Crystal, Symmetry, System, Method, Remark, Result
"aqueous cleavage of the Ge-Si bond of Ge(OH)2-Si on an edge of a ten-atom cage cut from silicon and capped with H, as on a (100) face, with Si elsewhere (a cluster model of SiGe) by HF", -, "3 added explicit waters, c(etchant) = 1 mol/L, along the associative path", LC-ωPBE-D3(BJ)/SMD//B3LYP-D4, this method missed its lab check; the change with temperature is unreliable; ωB97M-V's barriers for Ge and SiGe are far above those from measured etch rates, "log10 of the Eyring rate per bond in s⁻¹ (80 °C, 1 mol/L of etchant) -10.9"
reactant complex of the gas-phase ligand exchange Mo((CH3)3CN)2(N(CH3)2)2 + SiH2Cl2 → Mo((CH3)3CN)2(N(CH3)2)Cl + SiH2ClN(CH3)2, -, S = 0, ωB97X-D3(BJ), -, Si-N distance (bond that the reaction forms) 2.02 Å; Si-N Mayer bond order (bond that the reaction forms) 0.57
hydroxylated h-La2O3(0001) with 10.0 OH nm⁻², -, "O atom (in C4H13N2OZr; bonded to H and Zr; accepting an H bond from O) of the adsorbed product of the step O-Zr(NMe2)3* + H2O → O-Zr(NMe2)2(OH)* + HNMe2 (earlier: Zr(NMe2)4 binds at O-H and loses NMe2 as HNMe2), adsorbate coverage of 0.83 per nm²", r2SCAN on r2SCAN+rVV10 geometries, "one of several forms of this termination; the surface is metastable, as it has a lower form; the product may have lower forms", Bader charge of O (ground state) -1.36 e
O at an interstitial site near the interface between (001)-oriented silicon and its SiO2 overlayer in model 2, -, "8.2 Å into the Si from interface 2, bonded to 2 Si at charge 0", HSE, one site in one model; shallow levels aren't counted, stable charge across the gap of Si 0.00 e
amorphous indium-gallium oxide (1:2 In:Ga), -, "O atom (bonded to 2 In and 1 Ga; 2.74 Å from the defect) at interstitial H (charge -1; as a hydroxyl; nearest metals In at 2.5 Å, In at 2.5 Å, Ga at 2.5 Å, Ga at 2.6 Å and In at 2.6 Å)", r²SCAN, "such values missed their lab check; a learned potential made the glass; metals trap two of the electrons, and in HSE06 such forms are almost never as stable as charge +1", quadrupole coupling C_Q of ¹⁷O 5.71 MHz; field-gradient asymmetry η 0.31
wurtzite AlN, P63mc, "Li on Al's site next to Sc on Al's site, charge 0, spin 1, about Cs symmetry, nucleus: N with 2 Al at 1.83 Å, 1 Li at 1.96 Å and 1 Sc at 2.02 Å, 3.17 Å from the atom with the most spin", r2SCAN on HSE06 geometries, in a test radical the isotropic part was over 25% off the all-electron value, isotropic ¹⁴N hyperfine coupling a 8.52 MHz; axial ¹⁴N hyperfine coupling b (A∥ = a + 2b) 4.79 MHz
surface formed by adsorbing HF on bare rutile GeO2(110) at an areal density of 2.8 nm⁻², -, "reaction HF(g) → HF(surface, split or whole), 1.07 nm² surface cell", RPBE//r2SCAN+rVV10, not checked against measurements; sensitive to the slab's thickness, mean reaction energy (from zero up to this coverage) -1.06 eV; mean reaction energy (from 1.9 per nm² up to this coverage) -1.01 eV
Ga-As bond breaking by H2SO4(aq) in GaAs modeled as a Ga(OH)2(H2O)-AsH2 cluster, -, "3 extra explicit H2O, [preassociated etchant] = 1 M, via initial coordination of the entering group to the metal", ωB97M-V/C-PCM//B3LYP-D4, this method missed its lab check; includes the metal's uptake of water; the metal may hold too few waters, Gibbs energy of the product complex relative to the separated reactants (25 °C) -64.3 kJ/mol